DFT results

crystal  case  method  remark  binding energy of the aluminum 2p core level from the Fermi energy, calibrated using one experimental line [eV]
amorphous Al2O3 sandwiched between TaN(001) electrodes with 4.8 additional O atoms/nm²  Al atom (bonded to 4 O at 1.74 to 1.79 Å; 3.6 Å into the amorphous Al2O3 from the electrode's outer plane) in a stack  LAK ΔSCF on r²SCAN geometries  atoms' shifts narrowly missed their lab check; one small model of the interface; the stack has a lower, rebuilt form; the oxide's binding energies are probably too high  74.95
amorphous Al2O3 sandwiched between TiN(001) electrodes with 5.2 additional O atoms/nm²  Al atom (bonded to 4 O at 1.73 to 1.79 Å; 5.0 Å into the amorphous Al2O3 from the electrode's outer plane) in a stack  LAK ΔSCF on r²SCAN geometries  atoms' shifts narrowly missed their lab check; one small model of the interface; the stack has a lower, rebuilt form; the oxide's binding energies are probably too high  75.06